Relaxed structures from a DFT study of interstitial O near the interface of amorphous Al2O3 on amorphous InGaZnO4

They can include metastable forms and reference structures, such as a clean host or a free molecule. Learned potentials proposed many of the starting structures, and made any amorphous part.

A periodic cell (Al52Ga20In20O159Zn20), relaxed in r2SCAN:
271
Lattice="11 0 0 0 11 0 0 0 25.6374" pbc="T T T"
Ga 8.25 3.733 0.145
O 5.298 6.968 0.065
O 0.212 9.906 0.211
In 2.48 3.885 0.477
Zn 6.901 0.29 0.709
Zn 3.502 0.536 0.67
Ga 5.495 5.226 0.924
O 8.946 5.308 0.919
In 9.235 9.057 1.033
O 5.751 3.234 1.11
In 3.457 7.463 1.09
O 1.342 7.726 1.134
In 10.942 6.125 1.177
O 3.691 5.313 1.411
O 7.34 8.009 1.426
O 9 2.801 1.604
Zn 10.924 2.875 1.639
O 3.273 9.821 1.592
O 0.291 0.959 1.703
O 3.01 2.183 1.655
Zn 1.386 9.662 1.804
O 0.842 4.456 2.213
Zn 8.035 6.395 2.21
O 5.77 0.316 2.337
O 8.702 10.618 2.436
Ga 5.734 2.152 2.535
O 9.743 7.48 2.504
O 6.288 5.598 2.675
O 4.321 7.724 3.029
Ga 10.296 0.266 3.074
Ga 2.791 2.059 3.464
Zn 8.813 2.962 3.509
O 0.361 9.723 3.488
In 4.224 9.915 3.465
O 1.109 6.73 3.717
O 7.112 2.15 3.768
O 4.557 2.725 3.866
Zn 4.947 4.75 3.865
Ga 1.318 4.891 3.994
Ga 10.754 7.946 3.967
In 7.34 10.965 4.123
O 2.875 0.396 4.185
In 6.049 7.414 4.238
Zn 2.929 7.118 4.287
O 1.601 3.043 4.413
O 10.041 1.426 4.458
O 5.948 9.472 4.518
O 9.636 4.273 4.577
O 3.211 5.197 4.56
O 7.909 6.959 4.973
Zn 1.565 10.193 5.017
O 2.95 8.854 5.096
O 6.166 4.32 5.43
Ga 5.723 2.493 5.45
O 8.715 10.075 5.468
Zn 10.98 3.123 5.636
O 10.638 8.147 5.76
O 6.633 0.994 5.941
In 8.276 5.076 5.867
O 0.923 5.001 5.974
O 5.053 6.876 6.076
In 9.774 0.551 6.438
In 2.792 4.076 6.398
O 4.175 2.382 6.58
In 8.642 8.27 6.573
O 0.824 10.768 6.725
Zn 0.284 6.597 6.768
In 3.889 8.35 6.906
Zn 2.73 0.984 7.07
O 9.781 2.57 7.112
O 1.504 2.553 7.175
Zn 5.658 5.432 7.296
O 4.139 10.452 7.289
O 9.371 6.351 7.375
O 1.751 7.746 7.611
In 6.356 10.857 7.631
O 7.42 4.439 7.697
O 7.015 8.84 7.786
Ga 0.822 9.346 7.914
O 4.038 4.553 8.04
O 8.434 0.406 8.118
In 8.087 2.559 8.467
Ga 4.426 2.737 8.542
O 6.086 1.896 8.648
O 10.125 9.076 8.636
In 0.247 3.043 8.798
Zn 8.481 5.532 8.975
O 4.192 8.361 9.022
O 3.323 1.209 9.12
O 5.96 6.138 9.209
Ga 3.874 10.271 9.194
O 1.962 9.811 9.363
O 9.397 3.834 9.614
Zn 2.275 7.649 9.565
In 6.303 8.183 9.649
O 10.945 1.159 9.658
O 5.687 10.414 9.796
In 9.362 10.908 9.947
O 1.72 3.914 9.982
Ga 9.991 7.907 10.131
Zn 1.656 0.544 10.173
O 8.326 7.07 10.212
Ga 4.698 5.301 10.254
O 4.559 3.436 10.368
O 0.513 6.954 10.358
Zn 6.122 1.272 10.55
O 8.073 1.479 10.575
O 3.223 6.431 10.728
Ga 2.902 3.019 11.167
O 9.77 9.373 11.303
In 1.249 5.365 11.557
In 9.199 2.829 11.67
O 2.216 1.43 11.751
O 3.397 9.364 11.841
Zn 7.55 6.266 11.947
O 5.915 8.487 11.933
O 5.462 5.921 11.953
Ga 4.245 7.519 11.957
O 10.967 3.706 12.135
O 5.245 1.231 12.236
O 8.167 4.529 12.391
Zn 5.019 10.335 12.386
O 2.873 4.273 12.501
O 10.169 1.151 12.832
Ga 0.997 1.298 13.118
Ga 9.819 8.917 13.094
O 8.318 7.732 13.195
Ga 2.308 9.126 13.337
Zn 4.378 4.944 13.415
O 0.579 8.263 13.409
O 3.312 7.325 13.501
O 0.622 5.593 13.631
Ga 5.942 2.056 13.688
O 7.798 2.2 13.799
Ga 6.713 8.431 13.759
Al 0.018 3.99 13.883
O 5.891 3.868 13.978
O 6.269 10.188 14.042
O 1.551 10.762 13.952
Al 7.786 4.064 14.053
O 1.061 2.654 14.346
Al 0.684 6.964 14.643
O 9.508 9.914 14.582
In 9.31 1.048 14.802
O 9.508 3.866 14.829
O 7.488 5.571 15.033
O 3.137 9.22 15.093
O 5.765 7.605 15.21
Al 3.684 7.504 15.333
O 5.328 1.453 15.368
O 4.166 5.695 15.364
O 10.234 7.213 15.592
O 2.011 6.764 15.732
Al 1.986 10.424 15.705
Al 6.195 10.925 15.65
Al 5.861 5.675 15.842
O 3.093 3.422 15.894
Al 8.673 6.468 16.044
Al 9.855 8.952 16.046
Al 1.425 2.545 16.123
O 7.837 0.276 16.214
Al 2.52 5.081 16.17
O 2.258 1.013 16.312
O 10.563 1.881 16.408
Al 4.604 2.733 16.446
O 0.731 4.28 16.425
O 8.216 8.222 16.352
O 0.485 9.634 16.388
Al 9.864 3.573 16.673
O 5.773 4.071 16.774
O 5.548 9.748 16.768
Al 6.534 8.22 16.928
O 8.102 2.764 17.187
O 8.937 5.122 17.191
O 4.009 7.675 17.322
O 6.664 6.385 17.369
Al 7.315 4.265 17.615
O 2.729 10.138 17.648
Al 7.902 1.121 17.772
O 4.29 1.885 17.945
O 2.626 5.26 17.943
Al 4.228 9.337 17.864
O 1.543 2.533 18.123
Al 1.007 9.541 18.106
Al 2.628 1.024 18.177
O 10.278 3.462 18.528
Al 1.143 4.313 18.498
Al 2.864 6.908 18.466
O 1.423 7.907 18.602
O 10.21 9.046 18.573
O 6.496 0.523 18.655
O 9.338 0.766 18.733
Al 10.892 1.77 18.703
O 6.794 8.508 18.699
O 0.882 0.178 18.836
O 0.088 5.719 18.872
Al 7.207 6.804 19.132
Al 9.44 4.993 19.249
O 7.503 4.659 19.322
Al 10.708 7.403 19.267
O 8.945 6.799 19.368
Al 5.098 1.442 19.487
O 4.582 9.452 19.591
Al 9.465 10.258 19.649
Al 6.36 9.923 19.812
O 3.33 0.834 19.934
O 3.528 6.76 20.11
O 1.806 4.249 20.313
O 6.013 6.33 20.341
O 5.959 2.786 20.415
O 0.408 1.87 20.491
O 7.987 10.146 20.522
Al 0.979 0.16 20.72
Al 6.182 4.575 20.747
O 2.026 9.698 20.802
O 5.617 0.343 20.926
O 9.76 4.663 20.98
Al 2.92 5.412 21.046
O 0.142 7.41 20.998
Al 3.743 10.334 20.981
O 10.438 10.331 21.071
Al 4.964 7.487 21.234
Al 1.268 3 21.454
O 6.219 8.768 21.509
O 4.345 4.504 21.6
Al 6.555 1.68 21.762
Al 1.703 8.167 21.803
Al 0.053 5.736 21.855
O 3.603 8.427 22.102
O 8.214 2.306 22.22
O 1.844 6.277 22.167
Al 7.611 9.604 22.158
O 7.165 4.832 22.286
Al 8.817 4.125 22.404
O 1.013 0.383 22.535
O 2.644 2.42 22.478
O 0.479 3.999 22.651
O 3.893 10.95 22.784
Al 4.095 3.318 22.874
Al 10.603 10.194 22.855
O 5.111 6.659 22.964
O 9.073 9.04 22.968
O 7.075 0.14 23.072
O 5.57 2.367 23.102
O 9.778 5.965 23.086
Al 2.463 0.824 23.304
O 0.742 8.813 23.266
Al 6.525 5.839 23.629
Al 4.177 7.972 23.746
Al 8.472 1.419 23.765
Al 9.234 7.448 23.788
Al 5.365 10.838 23.783
O 9.953 0.495 24.122
O 9.276 3.592 24.15
O 7.53 7.187 24.224
Al 0.039 3.937 24.323
O 5.371 9.163 24.369
O 4.006 3.532 24.638
O 2.764 7.99 24.756
O 2.098 0.555 24.967
Al 5.66 2.667 24.97
O 6.568 4.6 24.972
Al 0.978 8.38 25.011
O 7.464 1.986 25.147
O 5.149 0.859 25.233
O 0.957 5.136 25.219
O 10.224 7.649 25.244
O 0.516 2.574 25.341
Al 6.601 8.234 25.418
Al 0.369 0.729 25.465
O 7.648 9.782 25.469

A periodic cell (Al52Ga20In20O159Zn20, charge -2), relaxed in r2SCAN:
271
Lattice="11 0 0 0 11 0 0 0 25.6374" pbc="T T T"
O 7.636 9.399 0.135
O 0.288 9.916 0.228
Ga 8.253 3.733 0.274
In 2.586 3.941 0.503
O 5.627 7.199 0.594
Zn 3.62 0.492 0.747
Ga 5.674 5.316 1.048
O 8.968 5.318 1.017
In 10.941 6.119 1.136
O 1.353 7.703 1.128
In 9.441 9.039 1.061
O 5.857 3.263 1.151
In 3.539 7.524 1.155
O 3.822 5.392 1.349
Zn 6.819 10.458 1.476
O 9.069 2.698 1.618
O 3.278 9.72 1.629
O 3.057 2.216 1.654
Zn 10.959 2.899 1.65
O 0.407 0.974 1.758
Zn 1.417 9.625 1.879
O 5.287 0.364 2.211
O 0.913 4.48 2.182
O 8.807 10.589 2.379
Ga 5.692 2.111 2.503
O 9.666 7.47 2.532
O 6.396 5.601 2.825
Zn 8.435 5.735 2.879
O 6.615 9.185 2.958
Ga 10.323 0.306 3.073
O 4.215 7.681 3.204
Ga 2.827 1.999 3.447
Zn 8.697 2.763 3.508
O 0.34 9.716 3.524
In 4.28 9.845 3.535
O 7.083 1.77 3.672
O 1.082 6.724 3.758
O 4.576 2.71 3.893
Zn 5.001 4.794 3.994
Ga 1.349 4.877 3.96
Ga 10.716 7.938 3.994
In 6.147 7.511 4.138
O 2.861 0.334 4.182
O 9.225 4.455 4.233
In 7.229 10.698 4.342
O 1.607 2.995 4.355
O 10.056 1.44 4.505
Zn 2.877 7.108 4.498
O 3.188 5.161 4.606
O 7.936 6.937 5.029
Zn 1.558 10.173 5.065
O 5.599 9.522 5.239
O 2.843 8.8 5.346
O 6.212 4.176 5.442
Ga 5.677 2.409 5.476
Zn 0.06 2.954 5.614
O 8.731 10.014 5.568
O 10.6 8.087 5.793
O 0.78 4.873 5.879
In 8.188 5.013 5.93
O 5.136 6.755 6.003
O 6.758 1.065 6.06
In 2.749 4.031 6.381
In 9.733 0.543 6.498
O 4.133 2.335 6.592
In 8.631 8.203 6.659
In 4.394 8.54 6.74
Zn 0.202 6.474 6.755
O 0.758 10.732 6.769
Zn 2.69 0.949 7.138
O 9.717 2.617 7.058
O 1.456 2.514 7.169
Zn 5.598 5.42 7.348
O 9.311 6.271 7.42
O 4.152 10.566 7.412
O 1.507 7.559 7.713
In 6.327 10.893 7.699
O 7.345 4.408 7.776
O 6.949 8.839 7.826
Ga 0.778 9.232 7.886
O 3.971 4.518 8.028
O 8.415 0.409 8.183
In 8.046 2.551 8.486
Ga 4.38 2.725 8.55
O 6.04 1.881 8.7
O 10.063 9.059 8.67
In 0.197 3.054 8.78
O 4.201 8.321 8.905
Zn 8.41 5.51 9.037
O 3.262 1.262 9.176
Ga 3.814 10.188 9.241
O 5.949 6.108 9.275
O 1.931 9.782 9.327
Zn 2.315 7.464 9.434
O 9.376 3.813 9.642
O 10.884 1.18 9.656
In 6.261 8.155 9.686
O 5.604 10.387 9.92
O 1.655 3.903 9.991
In 9.332 10.904 10.01
Zn 1.599 0.523 10.101
Ga 9.987 7.881 10.157
Ga 4.714 5.276 10.34
O 8.296 7.073 10.254
O 4.54 3.427 10.388
O 0.479 6.917 10.449
Zn 6.07 1.307 10.588
O 8.028 1.481 10.619
O 3.236 6.416 10.734
Ga 2.858 2.983 11.138
O 9.75 9.355 11.332
In 1.188 5.314 11.598
O 2.162 1.389 11.704
In 9.197 2.832 11.684
O 3.391 9.336 11.816
O 5.439 5.912 12.029
Zn 7.54 6.262 11.977
Ga 4.218 7.493 11.978
O 5.901 8.459 11.971
O 5.186 1.226 12.269
O 10.943 3.674 12.258
Zn 5.035 10.317 12.295
O 8.112 4.506 12.393
O 2.832 4.223 12.492
O 10.114 1.067 12.786
Ga 0.938 1.26 13.045
Ga 9.804 8.923 13.119
O 8.311 7.726 13.241
Ga 2.296 9.113 13.312
Zn 4.339 4.864 13.414
O 0.556 8.269 13.436
O 3.256 7.337 13.509
Ga 5.919 2.023 13.707
O 0.61 5.593 13.664
O 7.769 2.167 13.797
Ga 6.698 8.43 13.769
O 1.539 10.743 13.912
O 5.864 3.833 14.033
Al 0.06 3.978 14.038
Al 7.757 4.036 14.053
O 6.274 10.186 14.056
O 1.012 2.519 14.339
O 9.501 9.92 14.612
Al 0.666 6.973 14.658
In 9.312 1.056 14.787
O 9.451 3.796 14.84
O 7.48 5.562 15.029
O 3.131 9.226 15.098
O 5.746 7.593 15.215
O 4.135 5.686 15.339
Al 3.662 7.501 15.321
O 5.323 1.432 15.396
O 10.225 7.226 15.624
Al 1.964 10.43 15.65
Al 6.203 10.914 15.665
O 3.086 3.395 15.839
Al 5.839 5.665 15.81
O 1.993 6.774 15.755
Al 8.655 6.479 16.041
Al 1.418 2.514 16.088
O 0.683 4.26 16.124
Al 2.466 5.045 16.089
Al 9.847 8.966 16.08
O 7.843 0.293 16.226
O 2.258 0.99 16.316
Al 4.605 2.747 16.424
O 8.198 8.231 16.357
O 0.488 9.659 16.381
O 10.547 1.866 16.464
Al 9.841 3.569 16.663
O 5.757 4.087 16.78
O 5.543 9.735 16.784
Al 6.521 8.201 16.927
O 8.086 2.794 17.233
O 8.94 5.133 17.184
O 3.984 7.659 17.292
O 6.661 6.375 17.356
Al 7.297 4.31 17.621
O 2.749 10.154 17.701
Al 7.909 1.14 17.777
O 4.298 1.924 17.938
O 2.552 5.211 17.86
Al 4.213 9.304 17.856
O 1.552 2.577 18.066
Al 1.008 9.582 18.095
Al 2.642 1.043 18.158
Al 2.759 6.876 18.34
O 10.323 3.504 18.5
O 1.389 7.938 18.55
O 6.492 0.518 18.631
Al 1.17 4.307 18.626
O 10.203 9.096 18.561
Al 10.9 1.791 18.658
O 6.761 8.491 18.702
O 0.886 0.212 18.829
O 9.338 0.811 18.757
O 0.126 5.744 18.867
Al 7.217 6.779 19.142
Al 9.473 5.038 19.22
O 7.491 4.735 19.326
O 8.957 6.828 19.324
Al 10.71 7.431 19.269
Al 5.126 1.496 19.476
O 4.57 9.334 19.632
Al 9.499 10.305 19.668
Al 6.395 9.954 19.798
O 3.341 0.87 19.898
O 3.478 6.749 19.953
O 1.896 4.252 20.329
O 5.96 6.378 20.333
O 6.003 2.796 20.419
O 0.471 1.927 20.454
O 8.009 10.172 20.506
Al 1.005 0.212 20.731
Al 6.157 4.609 20.779
Al 4.867 7.754 20.772
O 2.063 9.748 20.817
O 5.583 0.342 20.865
O 9.804 4.695 20.943
O 0.126 7.475 20.989
Al 3.766 10.443 20.971
Al 2.965 5.48 21.056
O 10.464 10.4 21.091
O 6.233 8.772 21.442
Al 1.337 3.008 21.478
O 4.386 4.562 21.607
Al 6.608 1.657 21.814
Al 0.085 5.784 21.825
Al 1.67 8.188 21.773
O 3.626 8.303 22.002
O 1.857 6.31 22.148
Al 7.603 9.63 22.147
O 8.282 2.336 22.202
O 7.197 4.852 22.277
Al 8.876 4.187 22.379
O 1.054 0.468 22.538
O 2.717 2.453 22.501
O 0.528 4.027 22.632
O 3.892 10.928 22.756
Al 4.155 3.384 22.918
Al 10.627 10.27 22.887
O 6.993 0.117 22.991
O 9.083 9.097 22.976
O 5.612 2.422 23.08
O 9.799 5.973 23.058
Al 2.514 0.856 23.346
O 0.781 8.871 23.268
O 5.033 6.477 23.473
Al 4.138 7.932 23.643
Al 6.57 5.771 23.67
Al 9.282 7.48 23.745
Al 5.374 10.851 23.779
Al 8.713 1.753 23.852
O 9.375 3.569 24.121
O 7.573 7.178 24.119
O 10.019 0.56 24.162
O 5.367 9.133 24.239
Al 0.134 3.934 24.319
O 4.078 3.527 24.673
O 2.826 8.031 24.775
O 2.172 0.54 25.003
Al 5.718 2.599 25.01
Al 1.054 8.398 25.015
O 7.502 2.155 25.057
O 6.678 4.717 25.097
O 5.118 0.874 25.163
O 1.023 5.149 25.203
O 10.276 7.662 25.203
Al 6.553 8.191 25.161
O 0.588 2.582 25.351
Al 0.464 0.75 25.524

A periodic cell (Al52Ga20In20O159Zn20, charge -2), relaxed in r2SCAN:
271
Lattice="11 0 0 0 11 0 0 0 25.6374" pbc="T T T"
O 5.29 6.97 0.058
Ga 8.239 3.713 0.21
O 0.212 9.929 0.208
In 2.463 3.877 0.474
Zn 6.92 0.297 0.663
Zn 3.515 0.541 0.659
Ga 5.478 5.232 0.93
O 8.982 5.287 0.862
O 5.758 3.232 1.108
In 3.444 7.462 1.069
O 1.338 7.736 1.128
In 9.159 9.045 1.05
In 10.936 6.136 1.155
O 3.668 5.316 1.388
O 7.281 7.999 1.516
O 8.971 2.691 1.605
Zn 10.879 2.895 1.65
O 3.265 9.839 1.586
O 0.326 0.98 1.719
O 3.03 2.184 1.654
Zn 1.378 9.669 1.794
Zn 8.046 6.356 2.144
O 0.839 4.461 2.207
O 5.778 0.308 2.313
Ga 5.727 2.139 2.524
O 9.764 7.472 2.492
O 8.722 10.607 2.469
O 6.266 5.558 2.678
O 4.311 7.731 2.998
Ga 10.314 0.277 3.068
In 4.228 9.913 3.448
Ga 2.792 2.048 3.457
Zn 8.789 2.962 3.492
O 0.374 9.726 3.49
O 1.14 6.732 3.727
O 7.096 2.135 3.774
O 4.557 2.703 3.868
Zn 4.966 4.731 3.893
Ga 10.773 7.941 3.948
Ga 1.333 4.89 3.983
In 6.106 7.416 4.099
In 7.347 10.954 4.113
O 2.884 0.391 4.196
Zn 2.97 7.104 4.293
O 1.602 3.035 4.403
O 10.055 1.416 4.472
O 5.954 9.461 4.499
O 9.61 4.263 4.57
O 3.218 5.177 4.56
O 7.915 6.951 4.965
Zn 1.573 10.176 5.015
O 2.968 8.85 5.093
Ga 5.742 2.475 5.44
O 6.179 4.292 5.438
O 8.706 10.069 5.486
Zn 10.958 3.115 5.6
O 10.646 8.146 5.744
O 6.659 0.982 5.947
In 8.254 5.067 5.864
O 0.921 4.982 5.964
O 5.089 6.872 5.999
In 9.787 0.535 6.44
In 2.791 4.05 6.384
In 8.64 8.249 6.546
O 4.195 2.363 6.576
Zn 0.288 6.587 6.743
O 0.835 10.752 6.726
In 3.96 8.345 6.869
Zn 2.756 0.969 7.051
O 9.802 2.551 7.118
O 1.531 2.528 7.177
Zn 5.653 5.433 7.272
O 4.171 10.448 7.274
O 9.382 6.354 7.369
O 1.763 7.728 7.599
In 6.385 10.852 7.635
O 7.433 4.432 7.71
O 7.027 8.831 7.785
Ga 0.841 9.326 7.908
O 4.04 4.543 8.02
O 8.454 0.401 8.13
In 8.103 2.563 8.461
Ga 4.441 2.734 8.53
O 6.102 1.889 8.652
O 10.151 9.078 8.654
In 0.267 3.029 8.781
Zn 8.504 5.527 8.969
O 4.213 8.355 8.992
O 3.351 1.196 9.12
O 5.963 6.137 9.202
Ga 3.893 10.259 9.174
O 1.986 9.803 9.354
Zn 2.297 7.622 9.535
O 9.426 3.824 9.616
In 6.313 8.168 9.643
O 10.966 1.158 9.678
O 5.7 10.403 9.802
O 1.728 3.905 9.979
In 9.384 10.905 9.954
Ga 10.006 7.899 10.135
Zn 1.685 0.539 10.161
O 8.339 7.065 10.217
Ga 4.722 5.302 10.264
O 4.571 3.436 10.36
O 0.526 6.946 10.37
Zn 6.135 1.268 10.549
O 8.086 1.472 10.584
O 3.241 6.433 10.723
Ga 2.914 3.019 11.167
O 9.778 9.365 11.312
In 1.263 5.352 11.562
O 2.231 1.423 11.749
In 9.222 2.833 11.657
O 3.4 9.36 11.848
Zn 7.552 6.256 11.944
O 5.918 8.495 11.94
O 5.474 5.93 11.96
Ga 4.253 7.513 11.961
O 10.986 3.694 12.149
O 5.254 1.229 12.238
O 8.17 4.516 12.388
Zn 5.025 10.334 12.373
O 2.877 4.266 12.499
O 10.173 1.138 12.829
Ga 1.002 1.293 13.109
Ga 9.819 8.914 13.102
O 8.318 7.731 13.199
Ga 2.311 9.118 13.343
Zn 4.377 4.933 13.418
O 0.578 8.26 13.423
O 3.313 7.323 13.503
O 0.613 5.591 13.636
Ga 5.943 2.051 13.697
O 7.796 2.188 13.81
Ga 6.711 8.428 13.758
Al 0.03 3.98 13.897
O 5.892 3.861 13.988
Al 7.788 4.055 14.049
O 6.272 10.187 14.047
O 1.557 10.758 13.954
O 1.058 2.631 14.351
O 9.511 9.912 14.589
Al 0.674 6.957 14.653
In 9.319 1.05 14.804
O 9.507 3.848 14.827
O 7.49 5.569 15.024
O 3.136 9.213 15.1
O 5.761 7.601 15.207
Al 3.683 7.496 15.336
O 5.326 1.446 15.378
O 4.165 5.69 15.37
O 10.223 7.211 15.602
O 2.009 6.759 15.73
Al 1.986 10.419 15.711
Al 6.198 10.92 15.656
Al 5.863 5.661 15.836
O 3.095 3.417 15.895
Al 1.424 2.541 16.125
Al 8.658 6.469 16.058
Al 9.851 8.952 16.059
O 7.841 0.268 16.217
Al 2.513 5.074 16.17
O 2.258 1.01 16.317
O 8.206 8.228 16.35
O 10.562 1.875 16.422
O 0.728 4.277 16.392
O 0.483 9.633 16.392
Al 4.602 2.728 16.455
Al 9.864 3.57 16.673
O 5.772 4.066 16.782
O 5.539 9.742 16.764
Al 6.524 8.216 16.928
O 8.097 2.754 17.188
O 8.925 5.109 17.181
O 4.006 7.667 17.324
O 6.667 6.383 17.357
Al 7.314 4.252 17.626
O 2.727 10.134 17.646
Al 7.898 1.113 17.776
O 2.621 5.256 17.94
Al 4.222 9.329 17.867
O 4.283 1.887 17.956
O 1.541 2.545 18.116
Al 1.004 9.54 18.115
Al 2.619 1.024 18.185
O 10.276 3.465 18.524
Al 1.136 4.325 18.516
Al 2.856 6.904 18.473
O 6.486 0.521 18.644
O 1.421 7.907 18.595
O 10.21 9.052 18.578
O 9.335 0.765 18.734
Al 10.887 1.774 18.695
O 6.777 8.503 18.695
O 0.882 0.186 18.826
O 0.08 5.729 18.835
Al 7.202 6.801 19.134
Al 9.448 5.011 19.239
O 7.5 4.657 19.327
O 8.934 6.804 19.344
Al 10.707 7.397 19.284
Al 5.092 1.439 19.5
O 4.57 9.441 19.59
Al 9.461 10.26 19.658
Al 6.348 9.915 19.821
O 3.31 0.826 19.938
O 3.514 6.762 20.116
O 1.805 4.262 20.319
O 6 6.325 20.332
O 5.955 2.779 20.427
O 0.412 1.882 20.479
O 7.979 10.147 20.517
Al 0.983 0.17 20.718
Al 6.172 4.572 20.763
O 2.007 9.69 20.789
O 5.597 0.336 20.906
O 9.77 4.692 20.969
O 0.121 7.423 21.007
Al 3.729 10.313 20.991
Al 2.904 5.43 21.075
O 10.43 10.368 21.074
Al 4.961 7.489 21.233
Al 1.26 3.01 21.454
O 6.224 8.764 21.499
O 4.341 4.517 21.601
Al 6.563 1.65 21.789
Al 1.67 8.159 21.798
Al 0.053 5.769 21.858
O 3.606 8.453 22.09
O 8.218 2.346 22.19
O 1.845 6.282 22.205
Al 7.601 9.627 22.171
O 7.159 4.869 22.297
Al 8.821 4.186 22.391
O 1.024 0.398 22.524
O 2.643 2.436 22.472
O 0.464 4 22.651
O 3.893 10.96 22.786
Al 4.094 3.332 22.874
Al 10.595 10.217 22.858
O 7.025 0.156 23.02
O 5.1 6.675 22.962
O 9.072 9.046 22.958
O 5.571 2.398 23.096
O 9.756 5.938 23.111
Al 2.468 0.841 23.299
O 0.737 8.839 23.265
Al 6.51 5.865 23.656
Al 4.169 7.994 23.743
Al 8.604 1.633 23.79
Al 9.22 7.455 23.795
Al 5.372 10.837 23.785
O 9.982 0.551 24.116
O 9.275 3.512 24.137
Al 0.034 3.952 24.324
O 7.522 7.203 24.254
O 5.356 9.171 24.388
O 3.996 3.536 24.637
O 2.752 8.016 24.747
O 2.104 0.59 24.963
Al 5.664 2.684 24.959
O 6.554 4.608 24.977
Al 0.963 8.408 25.009
O 7.457 2.012 25.126
O 5.148 0.878 25.221
O 0.958 5.15 25.206
O 10.222 7.668 25.238
O 0.519 2.599 25.358
O 7.653 9.794 25.432
Al 0.379 0.744 25.479
Al 6.604 8.265 25.478
